Calculated properties

With DFT-r2SCAN, we obtain for La1 N3 W2 (Cmmm) a net moment of 0.00 μB/atom.
With r2SCAN+rVV10, we obtain for CuTaF8 (C2/m) a volume of 12.1 Å³/atom.
Calculations on F8 Mg1 Mo1 (P3̄) with r2SCAN+rVV10 yield a calculated band gap of 3.91 eV.
Calculations on Cs1 Fe12 La1 O20 (F23) with r2SCAN+U yield a gain of the lowest order found, collinear or not, over the try's own of 9.3 meV per magnetic atom, a gain of a non-collinear order with the crystal held of 13.2 meV per magnetic atom, an angle between the nearest spins that lie on no one line of 121 °, a gain of a non-collinear order over the lowest collinear one of 9.3 meV per magnetic atom, a gain of a non-coplanar order over the lowest flat or collinear one of 4.8 meV per magnetic atom and a lead of the lowest order, collinear or not, over parallel spins of 310 meV per magnetic atom.
With DFT-r2SCAN, we obtain for ScHf2N (C2/m) a volume of 17.0 Å³/atom.
With DFT-r2SCAN, we obtain for Ba1 Fe2 S4 (Fddd) a largest atomic moment of 3.37 μB, a magnetisation of 0.00 T and a lead of parallel spins over the best other order of -555 meV per magnetic atom.
Calculations on Cd1 Ga1 Sc2 (Fm3̄m) with DFT-r2SCAN (remark: the magnetic order is undecided) yield a largest atomic moment of 0.10 μB, a magnetisation of 0.04 T, a size of the spin polarisation at Fermi level of 6 % and a lead of parallel spins over the best other order of 0.6 meV per magnetic atom.
Calculations on BaLaTaVO6 (F-43m) with DFT-r2SCAN yield a density of 7.68 g/cm³, an energy above competing phases of 47 meV/atom and a cohesive energy of 6.78 eV/atom.
With DFT-r2SCAN, we obtain for Nb6BiSb (Fmmm) a volume of 19.6 Å³/atom.
Calculations on Al1 Mn5 Ti3 (Ama2) with DFT-r2SCAN yield a calculated band gap of 0.00 eV.
Calculations on Ba1 Mg2 Te3 (Cmcm) with r2SCAN+rVV10 yield a net moment of 0.00 μB/atom.
With DFT-r2SCAN, we obtain for Al2 Ru1 Sn4 (C2) a net moment of 0.00 μB/atom.
With r2SCAN+U, we obtain for O3 Ta1 Ti1 (Pmmn) (remark: the magnetic order is undecided) a largest atomic moment of 0.73 μB, a magnetisation of 0.10 T and a lead of parallel spins over the best other order of 0.0 meV per magnetic atom.
Calculations on Er3 Ge4 Ni4 (Immm) with DFT-r2SCAN (remark: 4f moments left out) yield a net moment of 0.00 μB/atom.
Calculations on Fe1 Ge1 Te3 (C2/m) with r2SCAN+rVV10 yield an energy of formation of 0.05 eV/atom.
With r2SCAN+rVV10, we obtain for Bi1 La4 O10 Sb1 (P1̄) (no spin) a volume of 15.7 Å³/atom.
Calculations on Co2 Pt3 (P3̄m1) with DFT-r2SCAN yield a density of 16.82 g/cm³, an energy above competing phases of 73 meV/atom, a cohesive energy of 5.37 eV/atom and a states at Fermi level of 0.87 per eV per atom.
With DFT-r2SCAN, we obtain for Na2GeIrO6 (P21/c) a density of 6.60 g/cm³, an energy above competing phases of 88 meV/atom and a cohesive energy of 4.39 eV/atom.
Calculations on WNi3P5 (Pm) with r2SCAN+rVV10 yield a volume of 13.2 Å³/atom.
With DFT-r2SCAN, we obtain for a (103)-oriented surface of zinc antimonate (ZnSb₂O₆) (P4₂/mnm) a surface energy of 1.54 J/m2.
Calculations on the (001) surface of Ge3N4 (Cm) with DFT-r2SCAN yield a surface energy of 0.58 J/m2.
With DFT-r2SCAN, we obtain for Co1 Sn1 (R3̄m) (remark: the magnetic order is undecided) a largest atomic moment of 1.67 μB, a magnetisation of 0.47 T, a size of the spin polarisation at Fermi level of 6 % and a lead of parallel spins over the best other order of 4 meV per magnetic atom.
Calculations on Fe1 Rb1 Te2 (I4̄m2) with DFT-r2SCAN yield a shear modulus of 14 GPa and a Young's modulus of 36 GPa.
With DFT-r2SCAN, we obtain for Nb2 O9 V4 (P3₁) a net moment of 0.00 μB/atom.